First-principles data

CaScSe2 (space group R-3m) / r2SCAN / resistivity times mean free path, ρλ (in the basal plane) 14.91 10⁻¹⁶ Ω m² / resistivity times mean free path, ρλ (along c) 26.30 10⁻¹⁶ Ω m²
Ag5 Ti1 (space group P4/mmm) / PBEsol / resistivity times mean free path, ρλ (in the basal plane) 8.477 10⁻¹⁶ Ω m² / resistivity times mean free path, ρλ (along c) 13.87 10⁻¹⁶ Ω m² / Poisson's ratio (Hill average) 0.386 / longitudinal speed of sound in a polycrystal 4.060 km/s / transverse speed of sound in a polycrystal 1.751 km/s / elastic Debye temperature 231.1 K
Ru1 Si1 Ti1 (space group I4mm) / r2SCAN / resistivity times mean free path, ρλ (in the basal plane) 17.43 10⁻¹⁶ Ω m² / resistivity times mean free path, ρλ (along c) 14.59 10⁻¹⁶ Ω m²
Al1 Cu1 (space group I41/amd) / r2SCAN / resistivity times mean free path, ρλ (in the basal plane) 7.735 10⁻¹⁶ Ω m² / resistivity times mean free path, ρλ (along c) 9.191 10⁻¹⁶ Ω m²
fcc Ag, +3% biaxial strain in the (111) plane, other dimensions held / SCAN+rVV10 / resistivity times mean free path, ρλ (in the basal plane) 8.910 10⁻¹⁶ Ω m² / resistivity times mean free path, ρλ (along c) 8.645 10⁻¹⁶ Ω m²
Al1 Cu2 Y3 (space group P4/mmm) / PBEsol / resistivity times mean free path, ρλ (in the basal plane) 17.86 10⁻¹⁶ Ω m² / resistivity times mean free path, ρλ (along c) 23.62 10⁻¹⁶ Ω m² / Poisson's ratio (Hill average) 0.291 / longitudinal speed of sound in a polycrystal 4.675 km/s / transverse speed of sound in a polycrystal 2.538 km/s / elastic Debye temperature 305.6 K
Cu1 Ge2 Ir1 Sr1 (space group I-4m2) / PBEsol / resistivity times mean free path, ρλ (in the basal plane) 12.53 10⁻¹⁶ Ω m² / resistivity times mean free path, ρλ (along c) 14.40 10⁻¹⁶ Ω m² / Poisson's ratio (Hill average) 0.319 / longitudinal speed of sound in a polycrystal 3.998 km/s / transverse speed of sound in a polycrystal 2.062 km/s / elastic Debye temperature 259.9 K
As1 Ge1 La2 Ni2 (space group P-6m2) / PBEsol / resistivity times mean free path, ρλ (in the basal plane) 17.40 10⁻¹⁶ Ω m² / resistivity times mean free path, ρλ (along c) 67.10 10⁻¹⁶ Ω m² / Poisson's ratio (Hill average) 0.334 / longitudinal speed of sound in a polycrystal 4.521 km/s / transverse speed of sound in a polycrystal 2.259 km/s / elastic Debye temperature 276.9 K
Ag1 Ga1 Pd1 (space group P-6m2), on the lattice of MgPdGa / PBEsol / resistivity times mean free path, ρλ (in the basal plane) 8.585 10⁻¹⁶ Ω m² / resistivity times mean free path, ρλ (along c) 11.70 10⁻¹⁶ Ω m²
C1 Mg1 Ni2 Rh1 (space group P4/mmm) / PBEsol / resistivity times mean free path, ρλ (in the basal plane) 14.31 10⁻¹⁶ Ω m² / resistivity times mean free path, ρλ (along c) 8.759 10⁻¹⁶ Ω m² / Poisson's ratio (Hill average) 0.320 / longitudinal speed of sound in a polycrystal 6.506 km/s / transverse speed of sound in a polycrystal 3.346 km/s / elastic Debye temperature 494.6 K
Cu2 In1 Si1 Sr2 (space group P4mm) / PBEsol / resistivity times mean free path, ρλ (in the basal plane) 13.24 10⁻¹⁶ Ω m² / resistivity times mean free path, ρλ (along c) 73.24 10⁻¹⁶ Ω m² / longitudinal speed of sound in a polycrystal 3.822 km/s
Cu3 Sc1 (space group I4/mmm) / PBEsol / resistivity times mean free path, ρλ (in the basal plane) 9.623 10⁻¹⁶ Ω m² / resistivity times mean free path, ρλ (along c) 17.83 10⁻¹⁶ Ω m²